Sr on Hf's site next to Zr on Hf's site in monoclinic HfO2 [P21/c] (charge -1, spin 1/2, about C1 symmetry, nucleus: Hf with 7 O at 2.03 to 2.28 Å, 3.89 Å from the atom with the most spin) was studied in r2SCAN on HSE06 geometries (remark: the isotropic part lacks core polarization), where its A$_{iso}$(¹⁷⁷Hf) equals 5.30 MHz and its dipolar ¹⁷⁷Hf hyperfine coupling constant T (A∥ = a$_{iso}$ + 2T) equals 3.50 MHz.